Within SevenNet-l3i5 (machine-learned potential), Ce$_{2}$O$_{2}$Cl$_{5}$ (Cmmm, #65) (-2.25% biaxial strain in the (010) plane, other dimensions held) is found to have an E$_{strain}$ of 10.66 meV/atom and an average in-plane stress (σ$_{xx}$ + σ$_{yy}$)/2 (tensile > 0) of -2.634 GPa.
Within MACE-MPA-0+D3(BJ) (machine-learned potential), Mg2Cu3SbO6 (R-3c) (-2.4% biaxial strain in the (10-10) plane) is found to have an E$_{strain}$ of 12.84 meV/atom and an average in-plane stress (σ$_{xx}$ + σ$_{yy}$)/2 (tensile > 0) of -7.359 GPa.
Mn3Co5 (Pmm2) (+4.5% biaxial strain in the (001) plane, other dimensions held) was studied in MEAM (force field), where its E$_{strain}$ equals 51.36 meV/atom and its average in-plane stress (σ$_{xx}$ + σ$_{yy}$)/2 (tensile > 0) equals 14.43 GPa.
Hg$_{6}$S$_{4}$SeTe (P3m1, #156) (-1% uniaxial strain along [11-20]) was studied in Stillinger-Weber (force field), where its E$_{strain}$ equals 0.458 meV/atom and its uniaxial tensile stress (negative in compression) equals -0.545 GPa.
SrCu4Sn2 (I4/mcm) (+1.2% biaxial strain in the (001) plane) was studied in DFT (r2SCAN) (remark: doubtful), where its E$_{strain}$ equals 2.317 meV/atom.
W$_{4}$S$_{4}$Te$_{3}$Se (Cm, #8) (-1.6% uniaxial strain along [010]) was studied in r2SCAN+D3(BJ), where its E$_{strain}$ equals 3.503 meV/atom and its uniaxial tensile stress (negative in compression) equals -3.364 GPa.
Zr$_{3}$Nb$_{3}$Ir$_{2}$ (Pmm2, #25) (+1.12% shear strain between [100] and [001]) was studied in CHGNet 0.3.0 (machine-learned potential), where its E$_{strain}$ equals 0.248 meV/atom and its shear stress component equals 0.372 GPa.
Within MACE-MPA-0 (machine-learned potential), Mg$_{2}$Sn$_{5}$S$_{5}$Se$_{2}$ (R3m, #160) (-2.4% biaxial strain in the (10-10) plane, other dimensions held) is found to have an E$_{strain}$ of 12.43 meV/atom and an average in-plane stress (σ$_{xx}$ + σ$_{yy}$)/2 (tensile > 0) of -3.645 GPa.